DFT results

Within transition-state theory on HSE06-D3(BJ)//r2SCAN+rVV10, the reaction O-SiH3* + H2O2 → O-SiH2(OH)* + H2O (oxidant's insertion; following O-H* + SiH3(NiPr2) → O-SiH3* + HNiPr2; the grafted Si is bonded to one O of the surface) on α-cristobalite SiO2(101) with 4.9 Q3 silanols (single Si-OH) per nm² (1.63 nm² cell) (remark: not checked against measurements) is found to have a log10 of the rate in s⁻¹ per unoccupied site for gas-phase reactant at 1 Torr crossing the barrier at 100 °C of -5.7, a log10 of the rate in s⁻¹ per unoccupied site for gas-phase reactant at 1 Torr crossing the barrier at 200 °C of -4.5, a log10 of the rate in s⁻¹ per unoccupied site for gas-phase reactant at 1 Torr crossing the barrier at 300 °C of -3.6, a log10 of the rate in s⁻¹ per unoccupied site for gas-phase reactant at 1 Torr crossing the barrier at 400 °C of -3.0, a base-10 logarithm of the rate constant (s⁻¹) at 100 °C, with an intermediate as the initial state of -8.2 and a base-10 logarithm of the rate constant (s⁻¹) at 200 °C, with an intermediate as the initial state of -4.1.
Within transition-state theory on ωB97M-V//r2SCAN+rVV10, the etch step (*Si)2(*SiCl)SiCl + HCl(g) → (*Si)(*SiCl)SiCl2 + *SiH (HCl breaking the Si-Si back bond) on Si(100)-(2×1) slab fully Cl-capped at the dimers, one Cl per dimer atom (1.18 nm² cell) (remark: r2SCAN+rVV10 missed its lab check on barriers) is found to have a base-10 logarithm of the forward rate per unoccupied site in s⁻¹, from the gas at 1 Torr, 25 °C of -24.7, a base-10 logarithm of the forward rate per unoccupied site in s⁻¹, from the gas at 1 Torr, 250 °C of -12.9, a base-10 logarithm of the forward rate per unoccupied site in s⁻¹, from the gas at 1 Torr, 600 °C of -6.5 and a lg(k/s⁻¹) at 25 °C, reactant already adsorbed of -18.4.
The ligand transfer F* + TiCl4 → Cl* + TiFCl3, which hands Cl to a top Ga atom (originally bonded to 3 F and 2 O; already with 1 Cl in place of as many F) on (010) surface of fluorinated β-Ga2O3, 11.6 F atoms/nm² (1.37 nm² cell) was studied in transition-state theory on r2SCAN+rVV10 (remark: this method missed its lab check on barriers; a higher saddle may lie on the way; a lower path may exist; the surface is metastable, as it has a lower form), where its base-10 logarithm of the forward rate per unoccupied site in s⁻¹, from the gas at 1 Torr, 350 °C equals 4.0, its lg(k/s⁻¹) at 150 °C, reactant already adsorbed equals 4.3, its lg(k/s⁻¹) at 250 °C, reactant already adsorbed equals 5.7 and its lg(k/s⁻¹) at 350 °C, reactant already adsorbed equals 6.7.
Within transition-state theory on rev-vdW-DF2//r2SCAN+rVV10, the reaction C2H2(g) → C2H2* (addition to dangling bonds; one C atom bonds to each site) at neighbouring atoms of two dimers in one row (bare Ge and bare Ge) on 2×1-reconstructed clean Ge(001) (2.56 nm² cell) (remark: r2SCAN+rVV10 missed its lab check on barriers) is found to have a log10 of the rate in s⁻¹ per unoccupied site for gas-phase reactant at 1 Torr crossing the barrier at 300 °C of -1.0, a log10 of the rate in s⁻¹ per unoccupied site for gas-phase reactant at 1 Torr crossing the barrier at 400 °C of -0.5, a log10 of the rate in s⁻¹ per unoccupied site for gas-phase reactant at 1 Torr crossing the barrier at 500 °C of -0.2, a common logarithm of the rate constant in s⁻¹ for the adsorbed reactant to cross the barrier at 300 °C of 5.1, a common logarithm of the rate constant in s⁻¹ for the adsorbed reactant to cross the barrier at 400 °C of 6.0 and a common logarithm of the rate constant in s⁻¹ for the adsorbed reactant to cross the barrier at 500 °C of 6.7.
The etch step (*Si)2SiF2 + HF(g) → (*Si)SiF3 + *SiH (HF breaking the Si-Si back bond; once the site has reacted with 1 F2) on Si0.5Ge0.5(100)-(2×1), with one F on each dimer atom (at the Si that starts bonded to F at 1.59, F at 1.59, Si at 2.33 and Si at 2.34 Å, whose 2.34 Å bond breaks, 1.22 nm² cell) was studied in transition-state theory on rev-vdW-DF2//r2SCAN+rVV10 (remark: r2SCAN+rVV10 missed its lab check on barriers; one random arrangement of the alloy), where its log10 of the forward rate per vacant site (s⁻¹) from the gas at a reactant partial pressure of 1 Torr and 25 °C equals -14.5, its log10 of the forward rate per vacant site (s⁻¹) from the gas at a reactant partial pressure of 1 Torr and 250 °C equals -7.3, its log10 of the forward rate per vacant site (s⁻¹) from the gas at a reactant partial pressure of 1 Torr and 600 °C equals -3.3, its log10 of the rate constant in s⁻¹ for passage from the adsorbed state through the TS at 25 °C equals -11.7, its log10 of the rate constant in s⁻¹ for passage from the adsorbed state through the TS at 250 °C equals -1.6 and its log10 of the rate constant in s⁻¹ for passage from the adsorbed state through the TS at 600 °C equals 3.8.
Within transition-state theory on rev-vdW-DF2//r2SCAN+rVV10, the etch step (*N)2(*NH)SiF + FNO(g) → (*N)2SiF2 + *NH(NO) (FNO breaking the Si-N back bond (to *NH)) on β-Si3N4(0001) with 6.0 NH2 and 6.0 NH per nm² (1.50 nm² cell) (remark: r2SCAN+rVV10 missed its lab check on barriers; a lower path may exist) is found to have a base-10 logarithm of the forward rate per unoccupied site in s⁻¹, from the gas at 1 Torr, 25 °C of -21.2, a base-10 logarithm of the forward rate per unoccupied site in s⁻¹, from the gas at 1 Torr, 250 °C of -12.1, a base-10 logarithm of the forward rate per unoccupied site in s⁻¹, from the gas at 1 Torr, 600 °C of -7.1, a lg(k/s⁻¹) at 25 °C, reactant already adsorbed of -14.2, a lg(k/s⁻¹) at 250 °C, reactant already adsorbed of -3.5 and a lg(k/s⁻¹) at 600 °C, reactant already adsorbed of 2.2.
The reaction O-Zr(C5H5)(NMe2)2* + O3 → O-Zr(NMe2)2(C5H5O3)* (oxidant's insertion; following O-H* + ZrCp(NMe2)3 → O-Zr(C5H5)(NMe2)2* + HNMe2; the grafted Zr is bonded to two O of the surface) on hydroxylated m-ZrO2(-111) (4.5 bridging OH nm⁻²) (1.33 nm² cell) was studied in transition-state theory on HSE06-D3(BJ)//r2SCAN+rVV10 (remark: not checked against measurements; a higher saddle may lie on the way; one determinant describes ozone poorly), where its log10 of the rate in s⁻¹ per unoccupied site for gas-phase reactant at 1 Torr crossing the barrier at 200 °C equals -2.6, its log10 of the rate in s⁻¹ per unoccupied site for gas-phase reactant at 1 Torr crossing the barrier at 300 °C equals -1.8 and its log10 of the rate in s⁻¹ per unoccupied site for gas-phase reactant at 1 Torr crossing the barrier at 400 °C equals -1.2.